Simulation summary

crystal & case & theory & remark & result \\
\hline
amorphous InGaZnO4 (cooled at 270 K/ps) & O atom (bonded to 1 In, 1 Ga and 1 Zn; 3.00 Å from the defect) at interstitial H (charge +1; as a hydroxyl; nearest metals In at 2.5 Å, Zn at 2.5 Å, Zn at 2.7 Å, Zn at 2.7 Å and In at 2.7 Å) & DFT-r2SCAN & such values missed their lab check; a learned potential made the glass & quadrupole coupling C_Q of ¹⁷O 5.13 MHz; field-gradient asymmetry η 0.41 \\
amorphous In-Ga mixed oxide with a molar In-to-Ga ratio of 3:1 & O atom (bonded to 4 In; 3.29 Å from the defect) at an O vacancy (charge +2; the missing O was bonded to 3 In; nearest metals In at 2.2 Å, In at 2.3 Å, In at 2.3 Å, In at 3.6 Å and In at 3.6 Å) & LAK on r2SCAN geometries & such values missed their lab check; a learned potential made the glass & quadrupole coupling C_Q of ¹⁷O 2.29 MHz \\
amorphous In-Ga-Zn oxide (In:Ga:Zn = 2:3:1) & O atom (bonded to 3 In and 1 Zn; 2.85 Å from the defect) at an O vacancy holding one H (charge -1; as H on metal; the missing O was bonded to 1 In and 2 Ga; nearest metals Ga at 2.0 Å, In at 2.1 Å, Ga at 2.2 Å, Ga at 2.6 Å and Ga at 3.4 Å) & LAK on r2SCAN geometries & such values missed their lab check; a learned potential made the glass; it may ionize in a larger cell; metals trap two of the electrons, and in HSE06 such forms are almost never as stable as charge +1 & quadrupole coupling C_Q of ¹⁷O -1.12 MHz \\
amorphous Ga-Zn mixed oxide with a molar Ga-to-Zn ratio of 1:5 & O atom (bonded to 4 Zn; 3.33 Å from the defect) at interstitial H (charge +1; as a hydroxyl; nearest metals Zn at 2.3 Å, Zn at 2.4 Å, Zn at 2.5 Å, Zn at 2.7 Å and Zn at 3.0 Å) & DFT-r2SCAN & such values missed their lab check; a learned potential made the glass & quadrupole coupling C_Q of ¹⁷O -1.27 MHz; field-gradient asymmetry η 0.71 \\
amorphous oxide with a metal composition of In:Ga:Zn = 3:1:2 & O atom (bonded to 1 In, 1 Ga and 1 Zn; to 2 In, 1 Ga and 1 Zn without the defect; 2.59 Å from the defect) at an O vacancy (charge +2; the missing O was bonded to 1 In, 2 Ga and 1 Zn; nearest metals Zn at 2.0 Å, In at 2.1 Å, Ga at 2.2 Å, Ga at 2.3 Å and In at 3.7 Å) & HSE06 on r2SCAN geometries & such values missed their lab check; a learned potential made the glass; includes a lasting rearrangement of the glass & quadrupole coupling C_Q of ¹⁷O -2.84 MHz \\
amorphous oxide with a metal composition of In:Ga:Zn = 2:1:2 & O atom (bonded to 1 In and 2 Ga at 1.84 to 2.38 Å), undefected host, quenched structure no. 4 & HSE06 on r2SCAN geometries & such values missed their lab check; a learned potential made the glass & quadrupole coupling C_Q of ¹⁷O 3.22 MHz \\
amorphous In-Zn mixed oxide with a molar In-to-Zn ratio of 1:3 & O atom (bonded to 1 In and 3 Zn; 3.97 Å from the defect) at interstitial H (charge +1; as a hydroxyl; nearest metals Zn at 2.4 Å, Zn at 2.4 Å, Zn at 2.5 Å, Zn at 2.9 Å and Zn at 2.9 Å) & DFT-r2SCAN & such values missed their lab check; a learned potential made the glass & quadrupole coupling C_Q of ¹⁷O 1.44 MHz; field-gradient asymmetry η 0.88 \\
amorphous In-Zn mixed oxide with a molar In-to-Zn ratio of 1:5 & O atom (bonded to 1 In and 3 Zn; 3.51 Å from the defect) at an O vacancy (charge +2; the missing O was bonded to 3 In; nearest metals In at 2.1 Å, In at 2.3 Å, In at 2.9 Å, Zn at 2.9 Å and Zn at 3.1 Å) & LAK on r2SCAN geometries & such values missed their lab check; a learned potential made the glass; includes a lasting rearrangement of the glass & quadrupole coupling C_Q of ¹⁷O 1.48 MHz \\
amorphous oxide with a metal composition of In:Ga:Zn = 2:1:1 & O atom (bonded to 1 In, 1 Ga and 2 Zn; 2.91 Å from the defect) at interstitial H (charge +1; as a hydroxyl; nearest metals Zn at 2.2 Å, Ga at 2.4 Å, Zn at 2.4 Å, In at 2.6 Å and In at 2.8 Å) & LAK on r2SCAN geometries & such values missed their lab check; a learned potential made the glass; the sign means little, as η is near 1 & quadrupole coupling C_Q of ¹⁷O 2.57 MHz \\
glassy In2O3 & O atom (bonded to 4 In at 2.10 to 2.42 Å), undefected host, quenched structure no. 4 & LAK on r2SCAN geometries & such values missed their lab check; a learned potential made the glass & quadrupole coupling C_Q of ¹⁷O 3.65 MHz \\
amorphous In-Zn mixed oxide with a molar In-to-Zn ratio of 1:1 & O atom (bonded to 1 In and 3 Zn at 1.88 to 2.34 Å), undefected host, quenched structure no. 2 & HSE06 on r2SCAN geometries & such values missed their lab check; a learned potential made the glass & quadrupole coupling C_Q of ¹⁷O -1.63 MHz \\
amorphous oxide with a metal composition of In:Ga:Zn = 5:1:6 & O atom (bonded to 3 In; to 4 In without the defect; 2.91 Å from the defect) at an O vacancy holding one H (charge -1; as H on metal; the missing O was bonded to 1 In, 1 Ga and 1 Zn; nearest metals Ga at 1.8 Å, Zn at 2.1 Å, In at 2.7 Å, In at 3.0 Å and Zn at 3.0 Å) & HSE06 on r2SCAN geometries & such values missed their lab check; a learned potential made the glass; it may ionize in a larger cell; metals trap two of the electrons, and in HSE06 such forms are almost never as stable as charge +1; includes a lasting rearrangement of the glass & quadrupole coupling C_Q of ¹⁷O 3.53 MHz \\
amorphous oxide with a metal composition of In:Ga:Zn = 10:1:1 & O atom (bonded to 3 In; to 4 In without the defect; 2.24 Å from the defect) at an O vacancy (charge +2; the missing O was bonded to 3 In; nearest metals In at 1.9 Å, In at 2.2 Å, In at 2.6 Å, In at 3.5 Å and In at 3.7 Å) & HSE06 on r2SCAN geometries & such values missed their lab check; a learned potential made the glass; the structure isn't a minimum in HSE06; includes a lasting rearrangement of the glass; the sign means little, as η is near 1 & quadrupole coupling C_Q of ¹⁷O -4.50 MHz \\
amorphous In-Ga-Zn oxide (In:Ga:Zn = 2:2:1) & O atom (bonded to 2 In and 1 Ga; 1.73 Å from the defect) at interstitial H (charge +1; as a hydroxyl; nearest metals Ga at 2.2 Å, Ga at 2.5 Å, Ga at 2.7 Å, In at 2.8 Å and Ga at 3.3 Å) & LAK on r2SCAN geometries & such values missed their lab check; a learned potential made the glass & quadrupole coupling C_Q of ¹⁷O 3.43 MHz \\
amorphous In-Ga oxide (In:Ga = 1:1) & O atom (bonded to 1 In and 2 Ga; 3.33 Å from the defect) at interstitial H (charge -1; as a hydroxyl; nearest metals Ga at 2.5 Å, In at 2.6 Å, Ga at 2.8 Å, In at 3.2 Å and In at 3.3 Å) & DFT-r2SCAN & such values missed their lab check; a learned potential made the glass; metals trap two of the electrons, and in HSE06 such forms are almost never as stable as charge +1 & quadrupole coupling C_Q of ¹⁷O 4.44 MHz; field-gradient asymmetry η 0.72 \\
amorphous In-Ga-Zn oxide (In:Ga:Zn = 5:1:3) & O atom (bonded to 3 In and 1 Zn; 3.29 Å from the defect) at an O vacancy (charge +2; the missing O was bonded to 3 In and 1 Zn; nearest metals In at 2.3 Å, In at 2.7 Å, Zn at 2.7 Å, In at 2.8 Å and In at 3.4 Å) & DFT-r2SCAN & such values missed their lab check; a learned potential made the glass; includes a lasting rearrangement of the glass & quadrupole coupling C_Q of ¹⁷O -1.67 MHz; field-gradient asymmetry η 0.54 \\